Relaxed structures from a DFT study of C on Si's site near the interface of nitrided SiO2 on the polar faces of 4H-SiC

They can include metastable forms and reference structures, such as a clean host or a free molecule. Learned potentials proposed many of the starting structures, and made any amorphous part.

A periodic cell (C167H6N26O124Si243), relaxed in HSE06:
566
Lattice="10.6704 11.089 0 -11.524 11.089 0 -0.4669 -0.38 26.8402" pbc="T T T"
C -3.533 11.788 0.564
C 7.566 11.785 0.572
C 3.292 7.292 0.713
C 0.206 7.941 0.699
C -9.491 13.143 0.745
C 1.605 13.152 0.736
C 2.859 18.384 0.72
C -0.223 19.033 0.699
C -0.967 2.933 0.834
C -4.762 6.517 0.773
C -1.393 14.028 0.825
C -5.183 17.607 0.781
C 1.216 5.055 0.892
N -2.723 8.784 0.917
N 8.374 8.785 0.918
N -5.692 9.565 0.9
N 5.415 9.567 0.912
N -0.55 10.969 0.926
N 10.546 10.969 0.925
C 0.783 16.154 0.902
N -1.85 5.82 1.04
N -8.648 10.247 0.977
N 2.455 10.249 0.973
N -6.516 12.464 0.956
N 4.582 12.466 0.956
N -4.426 14.696 1.001
N 6.669 14.695 1.001
N -7.327 15.37 1.009
N 3.766 15.375 1.004
N -2.276 16.914 1.044
Si -6.073 7.855 1.314
Si 5.031 7.854 1.316
Si -1.05 9.285 1.319
Si -3.993 10.005 1.281
Si 7.113 10.006 1.295
Si -1.792 12.222 1.332
Si 9.305 12.214 1.345
Si -1.477 20.375 1.311
Si -3.052 7.074 1.429
Si 1.994 8.549 1.355
Si -6.958 10.756 1.393
Si 4.144 10.759 1.396
Si -9.948 11.406 1.397
Si 1.154 11.414 1.384
Si -4.84 12.99 1.375
Si 6.258 12.989 1.377
Si -7.762 13.674 1.395
Si 3.335 13.679 1.39
Si -3.472 18.168 1.442
Si 1.558 19.641 1.367
Si 0.767 3.328 1.453
Si -2.322 4.132 1.462
Si 2.948 5.516 1.451
Si -0.161 6.247 1.491
Si 0.338 14.424 1.451
Si -2.747 15.225 1.459
Si -5.678 15.866 1.465
Si 5.415 15.866 1.461
Si 2.517 16.608 1.453
Si -0.593 17.347 1.506
C -6.111 7.775 3.224
C 4.996 7.773 3.225
C 1.993 8.497 3.249
C -0.971 9.238 3.229
C -3.969 10.029 3.205
C 7.146 10.027 3.228
C -1.839 12.223 3.233
C -1.397 20.326 3.206
C 0.747 3.33 3.317
C -2.265 4.08 3.326
C 2.884 5.564 3.316
C -0.12 6.286 3.34
C -3.122 7.055 3.301
C -6.958 10.732 3.274
C 4.149 10.733 3.278
C -9.953 11.454 3.29
C 1.154 11.47 3.271
C 9.26 12.205 3.253
C -4.812 12.944 3.263
C 6.287 12.941 3.263
C -7.811 13.675 3.286
C 3.287 13.681 3.281
C 0.318 14.428 3.316
C -2.691 15.178 3.322
C -5.663 15.919 3.328
C 5.429 15.917 3.324
C 2.454 16.656 3.318
C -3.532 18.154 3.32
C 1.55 19.592 3.268
C -0.555 17.392 3.359
Si 0.3 1.602 3.91
Si 2.454 3.828 3.931
Si -0.549 4.558 3.94
Si -3.541 5.324 3.939
Si 4.585 6.063 3.925
Si 1.59 6.787 3.925
Si -1.41 7.538 3.921
Si -4.404 8.298 3.878
Si 6.7 8.298 3.888
Si -7.4 9.008 3.885
Si 3.711 9.005 3.883
Si 0.722 9.74 3.889
Si -2.26 10.487 3.861
Si 8.871 10.455 3.897
Si -5.25 11.229 3.896
Si 5.862 11.226 3.9
Si -8.244 11.951 3.913
Si 2.865 11.958 3.91
Si -0.127 12.698 3.901
Si -3.116 13.443 3.906
Si 7.984 13.429 3.91
Si -6.095 14.177 3.916
Si 5.003 14.176 3.915
Si 2.027 14.92 3.93
Si -0.98 15.661 3.942
Si -3.959 16.425 3.942
Si 4.155 17.152 3.924
Si 1.162 17.877 3.934
Si 0.254 20.815 3.925
Si -1.825 18.67 3.957
C 0.301 1.61 5.795
C 2.447 3.833 5.81
C -0.548 4.566 5.815
C -3.537 5.312 5.816
C 4.582 6.064 5.807
C 1.586 6.792 5.811
C -1.415 7.538 5.804
C -4.417 8.282 5.782
C 6.691 8.282 5.788
C -7.429 9.011 5.787
C 3.712 9.003 5.786
C 0.725 9.74 5.784
C 8.988 10.334 5.841
C -2.264 10.482 5.765
C -5.256 11.226 5.794
C 5.889 11.213 5.795
C -8.263 11.937 5.801
C 2.876 11.959 5.801
C -0.126 12.708 5.79
C -3.112 13.446 5.796
C 8 13.399 5.797
C -6.092 14.183 5.802
C 5.012 14.176 5.8
C 2.023 14.924 5.81
C -0.984 15.697 5.816
C -3.942 16.444 5.817
C 4.152 17.151 5.807
C 1.164 17.877 5.816
C -1.785 18.833 5.873
C 0.096 20.767 5.857
Si 0.737 3.334 6.417
Si -2.258 4.064 6.412
Si 2.877 5.563 6.423
Si -0.131 6.304 6.417
Si -3.125 7.046 6.425
Si -6.125 7.787 6.425
Si 4.995 7.784 6.427
Si 2.008 8.515 6.43
Si -0.982 9.26 6.418
Si -3.973 9.998 6.413
Si 7.18 9.973 6.421
Si -6.968 10.726 6.421
Si 4.161 10.723 6.42
Si -9.989 11.428 6.412
Si 1.159 11.464 6.404
Si 9.29 12.147 6.408
Si -1.834 12.202 6.4
Si -4.817 12.949 6.424
Si 6.289 12.939 6.424
Si -7.806 13.679 6.417
Si 3.305 13.688 6.418
Si 0.306 14.444 6.415
Si -2.688 15.183 6.414
Si -5.662 15.923 6.428
Si 5.426 15.909 6.429
Si 2.45 16.652 6.425
Si -0.559 17.45 6.423
Si -3.517 18.186 6.432
Si 1.523 19.604 6.437
C -1.406 20.343 6.418
C -1.407 20.348 8.092
C -1.407 1.104 8.275
C 0.737 3.338 8.294
C -2.27 4.085 8.281
C -5.25 4.821 8.314
C 2.878 5.563 8.298
C -0.134 6.31 8.29
C -3.118 7.044 8.315
C -6.11 7.779 8.313
C 4.992 7.777 8.314
C -9.093 8.511 8.323
C 2.005 8.512 8.325
C -0.979 9.261 8.309
C -3.972 9.995 8.305
C 7.126 9.994 8.304
C -6.959 10.727 8.314
C 4.143 10.726 8.313
C -9.94 11.454 8.28
C 1.159 11.455 8.282
C -1.834 12.193 8.277
C -4.818 12.951 8.31
C 6.28 12.95 8.31
C -7.792 13.691 8.292
C 3.308 13.693 8.294
C 0.309 14.43 8.294
C -2.697 15.179 8.282
C -5.674 15.912 8.313
C 2.452 16.651 8.299
C -0.56 17.399 8.289
C -3.543 18.134 8.313
Si -1.003 2.835 8.863
Si -3.966 3.592 8.936
Si 1.164 5.097 8.889
Si -1.83 5.803 8.931
Si -4.828 6.547 8.944
Si -2.686 8.772 8.94
Si -5.679 9.495 8.947
Si 5.423 9.493 8.945
Si -11.646 10.963 8.88
Si -0.542 10.985 8.935
Si -3.537 11.718 8.935
Si 7.561 11.717 8.929
Si -6.527 12.454 8.939
Si 4.572 12.455 8.939
Si -9.49 13.166 8.884
Si 1.609 13.169 8.886
Si -1.431 13.928 8.865
Si -4.392 14.682 8.936
Si -7.379 15.416 8.946
Si 0.737 16.189 8.888
Si -2.256 16.895 8.928
Si -5.251 17.638 8.942
Si -0.15 19.126 8.897
Si -3.092 19.867 8.885
Si -7.813 7.279 8.956
Si 3.288 7.279 8.958
Si 0.291 8.023 8.953
Si -8.669 10.235 8.95
Si 2.432 10.236 8.954
Si 3.718 15.416 8.95
C -1.011 2.834 10.709
C 1.166 5.11 10.748
C -9.479 13.155 10.742
C 1.62 13.158 10.744
C -1.439 13.925 10.711
C 0.739 16.2 10.746
C -3.959 3.598 10.827
C -1.825 5.8 10.831
C -4.823 6.546 10.837
C -2.683 8.78 10.831
C -5.684 9.484 10.844
C 5.416 9.483 10.842
C -11.637 10.976 10.799
C -0.535 10.993 10.838
C -3.535 11.723 10.829
C 7.56 11.724 10.821
C -6.531 12.456 10.831
C 4.566 12.455 10.832
C -4.386 14.687 10.827
C -2.252 16.889 10.824
C -5.247 17.636 10.834
C -0.159 19.119 10.82
C -3.092 19.874 10.792
C -7.82 7.271 10.858
C 3.28 7.271 10.862
C 0.279 8.018 10.859
C -8.672 10.23 10.856
C 2.424 10.23 10.863
C -7.377 15.418 10.853
C 3.72 15.419 10.856
Si 0.732 3.335 11.135
Si 0.305 14.426 11.136
Si -1.386 1.137 11.413
Si -2.23 4.063 11.432
Si -3.107 7.048 11.431
Si 7.126 9.999 11.432
Si -1.815 12.234 11.433
Si -4.825 12.963 11.436
Si 6.273 12.963 11.434
Si -2.658 15.154 11.431
Si -3.528 18.143 11.413
Si -5.232 4.823 11.476
Si 2.844 5.541 11.487
Si -0.121 6.277 11.486
Si -6.114 7.752 11.489
Si 4.987 7.752 11.489
Si -9.12 8.497 11.465
Si 1.984 8.496 11.484
Si -0.98 9.282 11.473
Si -3.979 10 11.451
Si -6.958 10.727 11.455
Si 4.142 10.726 11.457
Si -9.939 11.479 11.481
Si 1.164 11.486 11.5
Si -7.821 13.689 11.456
Si 3.278 13.69 11.459
Si -5.658 15.913 11.473
Si 2.416 16.631 11.486
Si -0.55 17.373 11.468
Si -1.406 20.371 11.457
C 0.734 3.331 12.858
C 0.308 14.419 12.859
C -1.367 1.168 13.313
C -2.193 4.049 13.348
C -3.099 7.06 13.295
C -3.99 10.011 13.335
C 7.112 10.009 13.319
C -6.963 10.713 13.343
C 4.137 10.712 13.346
C -1.798 12.263 13.33
C -4.842 12.976 13.303
C 6.258 12.974 13.301
C -2.621 15.142 13.347
C -3.523 18.155 13.279
C -5.191 4.833 13.389
C 2.823 5.502 13.424
C -0.13 6.252 13.438
C -6.131 7.721 13.409
C 4.968 7.722 13.409
C -9.136 8.485 13.352
C 1.966 8.485 13.368
C -0.987 9.316 13.382
C -7.838 13.703 13.362
C 3.261 13.704 13.366
C -5.618 15.923 13.386
C 2.396 16.592 13.422
C -0.556 17.347 13.424
C -1.413 20.404 13.365
C -9.936 11.506 13.471
C 1.165 11.509 13.487
Si 0.357 1.84 13.875
Si -2.687 2.355 13.909
Si 2.209 3.736 13.875
Si -0.374 4.382 13.887
Si -3.43 5.332 13.916
Si -7.42 8.983 13.913
Si 3.683 8.983 13.922
Si -2.297 10.558 13.939
Si 8.803 10.555 13.925
Si -5.272 11.253 13.937
Si 5.83 11.251 13.931
Si -0.07 12.933 13.884
Si -3.119 13.45 13.917
Si 1.783 14.827 13.876
Si -0.8 15.476 13.882
Si -3.858 16.428 13.907
Si -1.847 18.676 13.94
Si 4.551 5.963 14.05
Si -1.42 7.585 13.951
Si -4.4 8.265 13.961
Si 6.701 8.267 13.952
Si -10.383 9.745 14.049
Si -8.193 11.979 13.991
Si 2.909 11.98 13.998
Si -6.104 14.219 13.982
Si 4.996 14.218 13.983
Si -6.547 5.961 14.05
Si 1.565 6.733 14.079
Si 0.717 9.745 14.062
Si 1.136 17.825 14.07
C 0.732 3.295 15.17
C 0.305 14.395 15.171
H -4.386 8.259 15.442
H 6.721 8.267 15.432
O -2.7 2.186 15.547
O -3.131 5.457 15.528
O -7.622 8.942 15.534
O 3.484 8.941 15.544
O -3.564 16.558 15.518
O -2.554 10.745 15.572
O 8.551 10.738 15.56
O -7.889 12.062 15.615
O 3.218 12.061 15.62
O -3.14 13.285 15.555
O 4.55 5.676 15.689
N -1.589 7.781 15.664
N -5.23 11.507 15.679
N 5.877 11.502 15.674
N -6.156 14.197 15.744
N 4.952 14.194 15.745
O 4.121 16.759 15.69
N -2.018 18.875 15.652
N 0.737 9.429 15.807
N 0.304 20.523 15.794
N 1.631 6.798 15.858
N 1.199 17.892 15.85
Si 7.499 11.843 16.175
Si -3.609 11.851 16.181
H 0.715 3.264 16.258
Si -8.976 8.446 16.273
Si 2.129 8.44 16.28
Si -6.475 12.56 16.28
Si 4.635 12.556 16.281
H 0.288 14.369 16.259
Si -2.102 6.324 16.424
Si -2.534 17.421 16.416
O -0.732 5.449 16.693
Si -0.615 8.779 16.691
Si -6.509 15.587 16.728
Si 4.591 15.584 16.728
O -1.165 16.544 16.686
Si -1.047 19.875 16.68
Si 0.612 6.263 17.176
Si 0.18 17.357 17.168
O -4.968 5.18 17.702
O -2.868 6.77 17.744
O 0.03 7.688 17.716
O -5.393 16.268 17.7
O -3.299 17.867 17.737
O -0.401 18.783 17.706
O 2.581 8.437 17.809
O -8.524 8.453 17.801
O -1.308 9.703 17.822
O -3.616 11.963 17.76
O 7.491 11.953 17.754
O -7.592 15.025 17.84
O 3.509 15.017 17.838
O -1.738 20.797 17.815
O -6.629 12.609 17.896
O 4.483 12.605 17.897
Si -4.212 6.347 18.518
Si -4.64 17.438 18.514
O 1.154 5.662 18.606
O 0.723 16.758 18.599
O -5.126 7.673 18.695
O 5.965 7.672 18.694
Si 3.577 13.669 18.748
O 0.278 0.667 18.828
O -0.147 11.756 18.831
Si -7.528 13.677 18.751
O 2.092 13.074 18.949
O -9.013 13.084 18.954
Si -1.08 10.481 19.215
Si -1.507 21.569 19.211
Si -8.635 8.866 19.341
Si 2.463 8.858 19.346
O -5.069 10.337 19.305
O 6.029 10.336 19.301
Si -3.903 11.468 19.259
Si 7.196 11.465 19.255
O -9.027 10.432 19.38
O 2.066 10.423 19.374
Si -9.805 11.84 19.567
Si 1.296 11.835 19.565
Si -5.563 8.839 19.731
Si 5.534 8.839 19.73
O -2.526 10.834 19.766
O 8.571 10.828 19.767
O -3.649 5.805 19.925
O -4.074 16.897 19.92
Si 0.683 6.379 20.026
O -7.154 8.775 19.962
O 3.944 8.777 19.971
Si 0.254 17.474 20.02
O -0.952 6.205 20.126
O 1.428 7.84 20.08
O -4.111 12.809 20.13
O 6.99 12.806 20.126
O -1.381 17.299 20.122
O 0.999 18.935 20.071
O -6.913 13.867 20.224
O 4.189 13.862 20.222
O -0.377 9.835 20.565
O -0.802 20.923 20.56
Si -2.289 5.502 20.747
Si -2.717 16.596 20.746
O -2.17 3.874 20.844
O -2.6 14.968 20.847
O -4.891 8.468 21.143
O 6.211 8.466 21.14
O -10.108 11.974 21.165
O 0.998 11.97 21.165
Si -3.181 2.696 21.325
Si -3.611 13.789 21.328
O 1.192 5.674 21.399
O 0.765 16.773 21.394
Si -6.398 13.696 21.743
Si 4.702 13.694 21.742
Si -10.888 10.698 21.828
Si 0.212 10.7 21.83
O -4.981 14.471 21.879
O 6.12 14.468 21.877
O -2.531 6.094 22.222
O -3.471 10.409 22.16
O 7.62 10.409 22.162
O -6.076 12.163 22.174
O 5.023 12.163 22.179
O -2.959 17.191 22.22
O -2.463 1.83 22.494
Si -4.478 9.205 22.501
Si 6.615 9.203 22.5
O -2.892 12.923 22.494
O -0.569 0.069 22.773
O -9.836 9.938 22.799
O 1.26 9.937 22.804
O -0.993 11.168 22.772
O -7.524 14.204 22.766
O 3.573 14.207 22.759
Si 1.296 5.777 23.004
Si -2.552 11.422 23.002
Si 8.543 11.418 23.004
Si 0.868 16.869 22.999
O -5.752 9.818 23.272
O 5.337 9.814 23.268
O -3.748 8.142 23.425
O 7.342 8.142 23.428
O 1.851 4.366 23.528
Si -3.363 6.591 23.492
O 2.337 6.917 23.468
O 1.418 15.454 23.515
Si -3.788 17.682 23.494
O 1.91 18.005 23.471
Si -6.229 11.327 23.552
Si 4.868 11.325 23.554
O -4.699 5.7 23.693
O -5.117 16.784 23.701
O -0.09 6.098 23.76
O -0.516 17.193 23.757
O -7.788 11.304 23.883
O 3.308 11.304 23.886
Si 3.195 3.661 24.044
Si 2.762 14.753 24.033
Si -9.06 10.367 24.162
Si 2.038 10.367 24.165
O -2.904 11.106 24.568
O 8.195 11.102 24.57
O -6.517 7.319 24.695
O 4.584 7.314 24.692
O 4.202 4.682 24.791
Si -5.808 5.868 24.843
O -2.452 6.529 24.805
Si -8.112 7.528 24.808
Si 2.99 7.526 24.804
O 5.721 11.949 24.803
O -5.378 11.958 24.798
O 3.764 15.777 24.781
O -2.874 17.629 24.805
Si 5.297 5.865 24.851
O -8.542 9.06 24.929
O 2.559 9.057 24.93
Si -0.97 6.041 25.116
O -10.004 11.233 25.136
O 1.093 11.234 25.139
O -8.876 13.635 25.084
O 2.219 13.637 25.072
Si -1.394 17.136 25.114
O -0.044 2.168 25.246
O -0.473 13.26 25.238
O -2.815 2.355 25.378
O -3.242 13.45 25.372
O -1.123 4.466 25.502
Si 7.184 11.945 25.532
Si -3.915 11.952 25.526
O -1.549 15.561 25.497
Si 1.434 1.658 25.705
Si 1.005 12.752 25.697
Si -1.785 14.001 25.85
Si -1.358 2.906 25.857
O 2.547 6.721 26.149
O -0.299 7.134 26.148
O -0.719 18.223 26.149
O -4.997 5.876 26.232
O -5.415 16.972 26.24
O 2.112 17.817 26.155
H 0.788 4.679 26.643
H 0.348 15.788 26.653
